Calculated properties

According to r2SCAN meta-GGA, an arsenic substitutional on tin (As_Sn) in Cu4ZnSn (F-43m, no. 216) (1 of 4 replaced) (remark: doubtful) has a ΔE_sub of 0.59 eV. According to r2SCAN meta-GGA, a silver substitutional on zinc (Ag_Zn) (site 1 of 2) in Sr2Zn2As3 (C2/m, no. 12) (1 of 12 replaced) has a ΔE_sub of 0.77 eV. According to PET-OMat-S+D3(BJ) (machine-learned potential), a cadmium substitutional on aluminum (Cd_Al) (site 2 of 4) in Al2TeSe (P3m1, no. 156) (1 of 16 replaced) has a ΔE_sub of 0.61 eV. According to r²SCAN+D3(BJ), a phosphorus substitutional on oxygen (P_O) (2-fold site) in Al5N3O3 (Pmm2, no. 25) (1 of 12 replaced) has a ΔE_sub of 6.12 eV.